Ca2Ni4Ga3Ge (space group P-4m2) was studied in r²SCAN, where its universal anisotropy index equals 1.2.
Nb2Co12P7 (space group No. 174) was studied in r2SCAN+SOC, where its magnetic anisotropy constant equals 0.30 MJ/m³, its magnetic anisotropy energy equals 0.036 meV per magnetic atom, its magnetic anisotropy field equals 1.5 T, its magnetic hardness parameter equals 1.26 and its bound on the energy product equals 47 kJ/m³.
The 197Au Mössbauer spectrum of CaAuZn2Al (space group No. 44) was studied in r²SCAN, where its quadrupole splitting (Au) equals -1.12 mm/s, its field gradient Vzz (Au) equals -10.3 ×10²¹ V/m² and its field gradient's asymmetry (Au) equals 0.36.
I41md NbAs(001) on Pnma SrY2O4(001) was studied in r2SCAN+rVV10, where its shortest distance across equals 2.28 Å and its interface dipole equals 0.76 eV.
NbW2Fe9 (space group No. 166) was studied in r2SCAN+SOC, where its orbital moments (spins along c, W) equals 0.049 μB, its orbital moments (spins along a, Nb) equals -0.032 μB and its orbital moments (spins along a, W) equals 0.058 μB.
Ba3Sn2 (space group No. 96) was studied in HSE06+SOC, where its undoped conductivity over relaxation time (300 K) equals 4.8e-06 ×10¹⁸ per Ω m s.
Holes in AgRhS2 (space group No. 11) was studied in HSE06+SOC, where its Seebeck coefficient at 900 K (doping 1e+18 per cm³) equals 802 μV/K, its Seebeck coefficient at 900 K (doping 1e+19 per cm³) equals 607 μV/K, its Seebeck coefficient at 900 K (doping 1e+20 per cm³) equals 409 μV/K and its Seebeck coefficient at 900 K (doping 1e+21 per cm³) equals 213 μV/K.
Within HSE06+SOC, electrons in IrP3O9 (space group P-1) is found to have a highest power factor over relaxation time (600 K) of 9.2 ×10¹⁰ W/(m K² s) and a highest power factor over relaxation time (900 K) of 9.1 ×10¹⁰ W/(m K² s).
The 197Au Mössbauer spectrum of La2AuZn4Al3 (space group No. 115) was studied in r²SCAN, where its quadrupole splitting (Au) equals -0.46 mm/s, its field gradient Vzz (Au) equals -4.37 ×10²¹ V/m² and its field gradient's asymmetry (Au) equals 0.00.
Na2Ag3OsO6 (space group No. 12) was studied in r²SCAN, where its quadrupole coupling size (Os) equals 600 MHz and its highest NQR line (Os) equals 301 MHz.
BaSr2RuO5 (space group No. 71) was studied in r²SCAN, where its fastest magnon speed equals 5.5 km/s.
Within r2SCAN+SOC, BaLaCuSe3 (space group Cmcm) is found to have a undoped carriers of each sign (600 K) of 1.1e+14 per cm³.
Within r2SCAN+SOC, BaMoFeP2 (space group I-4m2) is found to have a magnetic anisotropy energy of 0.20 meV per magnetic atom.
The 189Os Mössbauer spectrum of TlCuOsCl6 (space group C2) was studied in r2SCAN+rVV10, where its quadrupole coupling (Os) equals -19.99 mm/s, its field gradient Vzz (Os) equals -28.1 ×10²¹ V/m² and its field gradient's asymmetry (Os) equals 0.01.
Within r2SCAN+U+rVV10, KMo2O2Cl7 (space group No. 15) is found to have an energy above hull of 7 meV/atom.
The Al-Al pair (AlSi–AlSi) in alpha-quartz silicon(IV) oxide was studied in HSE (remark: the host may rearrange around Al_Si–Al_Si(+1)), where its net spin moment (charge +1) equals 1 μB.
Within GW (G₀W₀@r2SCAN), vanadium(IV) oxide (space group No. 12) is found to have a calculated band gap of 0.56 eV. When VO2 (P21/c) is measured, the optical gap is 0.6 eV (threshold of d-d transitions, optical absorption).
Cs4U3S10 (space group No. 63) was studied in r2SCAN+rVV10, where its mean Bader basin volume (Cs) equals 36.4 Å³, its mean Bader basin volume (U) equals 18.1 Å³ and its mean Bader basin volume (S) equals 31.0 Å³.
LaRhPdSnAs (space group No. 129) was studied in r²SCAN, where its universal anisotropy index equals 0.84.
Within HSE06+SOC, holes in rhombohedral dibismuth triselenide is found to have a Seebeck coefficient at 900 K (doping 1e+18 per cm³) of -28 μV/K and a Seebeck coefficient at 900 K (doping 1e+19 per cm³) of 93 μV/K.
Within HSE06+SOC, hexagonal-diamond germanium is found to have a undoped conductivity over relaxation time (a, 300 K) of 0.0040 ×10¹⁸ per Ω m s, a undoped conductivity over relaxation time (a, 600 K) of 0.19 ×10¹⁸ per Ω m s, a undoped conductivity over relaxation time (a, 900 K) of 0.94 ×10¹⁸ per Ω m s, a undoped conductivity over relaxation time (c, 300 K) of 0.00059 ×10¹⁸ per Ω m s and a undoped conductivity over relaxation time (c, 600 K) of 0.047 ×10¹⁸ per Ω m s.
Ba6AuN2 (space group No. 12) was studied in r2SCAN+rVV10, where its states at Fermi level equals 0.42 per eV per atom and its unenhanced Sommerfeld coefficient equals 8.91 mJ/(mol K²).
Mn replacing vanadium (Mn_V) in Ba3(VO)2(PO4)4 (space group No. 2) was studied in r2SCAN with HSE06 band edges (remark: further charges may be stable), where its zero phonon line (hole capture at charge -1) equals 1.87 eV.
Within r2SCAN+SOC, CsCdVCl6 (space group No. 5) is found to have a magnetic anisotropy constant of 0.0022 MJ/m³ and a magnetic anisotropy energy of 0.0038 meV per magnetic atom.